Simulation summary

pre-reactive complex for gas-phase ligand exchange between GaF$_3$ and SiH$_2$Cl$_2$ to form GaHF$_2$ and SiHCl$_2$F, singlet
functional: PW6B95-D3(BJ)//ωB97X-D3(BJ)
remark: not checked against measurements
enthalpy at 298 K with respect to the infinitely separated reactants: -54.5 kJ/mol

reactant complex of the gas-phase reaction CoCp(CO) + Si(OH)(OSiH3)3 → CoH(OSi(OSiH3)3)Cp(CO), triplet; second reactant: a molecular model of a lone silanol; surface modeled: silica
functional: r²SCAN-D4//ωB97X-D3(BJ)
remark: not checked against measurements
enthalpy at 298 K with respect to the infinitely separated reactants: -44.0 kJ/mol

the reactant complex of the gas-phase protolysis RhCl(CO)2 + H2O2 → Rh(OOH)(CO)2 + HCl, singlet
functional: ωB97M-V//ωB97X-D3(BJ)
remark: not checked against measurements
enthalpy at 298 K with respect to the infinitely separated reactants: -108.2 kJ/mol

reactant complex of the gas-phase abstraction Rh(C2H4)2(acac) + H → Rh(CH3C(O)CHC(CH2)O)(C2H4)2 + H2, doublet; acac: acetylacetonate
functional: PBE0-D3(BJ)//ωB97X-D3(BJ)
remark: not checked against measurements
enthalpy at 298 K with respect to the infinitely separated reactants: -106.3 kJ/mol

an intermediate of the gas-phase ligand exchange Cu(hfac)(vtms) + AlH3 → CuH(vtms) + AlH2(hfac), singlet, with both the old and the new bonds; hfac: hexafluoroacetylacetonate, vtms: vinyltrimethylsilane, SiC5H12
functional: r²SCAN-D4//ωB97X-D3(BJ)
remark: not checked against measurements
enthalpy at 298 K with respect to the infinitely separated reactants: -144.1 kJ/mol

gas-phase WOF$_4$ + BH$_3$ → WH(BH$_2$O)F$_4$ addition intermediate, singlet, with both the old and the new bonds
functional: PBE0-D3(BJ)//ωB97X-D3(BJ)
remark: not checked against measurements
enthalpy at 298 K with respect to the infinitely separated reactants: -55.0 kJ/mol

the product complex of the gas-phase abstraction Rh(acac)3 + OH → Rh(CH3C(O)CHC(CH2)O)(acac)2 + H2O, doublet; acac: acetylacetonate
functional: r²SCAN-D4//ωB97X-D3(BJ)
remark: not checked against measurements
enthalpy at 298 K with respect to the infinitely separated reactants: -137.5 kJ/mol

reactant complex for HfCl$_4$ + cyclo[NHSiH$_2$NHSiH$_2$] → Hf(NHSiH$_2$NHSiH$_2$Cl)Cl$_3$ in the gas phase, singlet; second reactant: a molecular model of a silazane ring of two Si; surface modeled: silicon nitride
functional: r²SCAN-D4//ωB97X-D3(BJ)
remark: not checked against measurements; a structure keeps a stray imaginary mode
enthalpy at 298 K with respect to the infinitely separated reactants: -80.8 kJ/mol

encounter complex of ScCl$_3$ and (CH$_3$)$_3$CNH$_2$ in the gas-phase protolysis yielding Sc((CH$_3$)$_3$CNH)Cl$_2$ and HCl, singlet
functional: ωB97M-V//ωB97X-D3(BJ)
remark: not checked against measurements
enthalpy at 298 K with respect to the infinitely separated reactants: -173.4 kJ/mol

reactant complex for HN(CH$_3$)$_2$ + cyclo[OSiH$_2$OSiH$_2$] → CH$_3$N(CH$_3$)SiH$_2$OSiH$_2$OH in the gas phase, singlet; second reactant: a molecular model of a siloxane ring of two Si; surface modeled: silica
functional: PBE0-D3(BJ)//ωB97X-D3(BJ)
remark: not checked against measurements
enthalpy at 298 K with respect to the infinitely separated reactants: -68.0 kJ/mol

entrance complex for the MoI$_3$ + SiH$_3$I abstraction channel of the gas-phase MoI$_4$ + SiH$_3$ reaction, quartet
functional: ωB97M-V//ωB97X-D3(BJ)
remark: not checked against measurements
enthalpy at 298 K with respect to the infinitely separated reactants: -83.9 kJ/mol

pre-reaction complex of the gas-phase protolysis RuF₅ + N₂H₄ → Ru(NH₂NH)F₄ + HF, quartet electronic state
functional: PW6B95-D3(BJ)//ωB97X-D3(BJ)
remark: not checked against measurements; spin-contaminated
enthalpy at 298 K with respect to the infinitely separated reactants: -161.5 kJ/mol